Task: estimate the r2SCAN result for KBiS₂ (R3m, rhombohedral) (under 3 GPa).
Answer: lattice constant a 4.020 Å, lattice constant c 22.14 Å, density 5.021 g/cm³, mean distance to the nearest neighbour 2.887 Å and mean distance from the S site to its 6 nearest neighbours 2.971 Å